Simulation summary

- hexagonal Pt$_{3}$In (P6$_{3}$/mmc), (0001) surface plane, 4.6 Å film: r2SCAN calculated bandgap energy 0.00 eV [measured: bulk Pt3In (Cu3Au type, Pm-3m): band gap = 0 eV (a metal, no gap)]
- tetragonal ThIrSi$_{3}$ (I4mm): HSE06 calculated bandgap energy 0.00 eV [measured: band gap = 0 eV (tI10, a metal, no gap)]
- Ti2Ru4SnGe (P4/mmm): PBEsol calculated bandgap energy 0.00 eV
- monoclinic Ag$_{3}$Al (C2/c), (001) surface plane, 7.0 Å film: LDA calculated bandgap energy 0.00 eV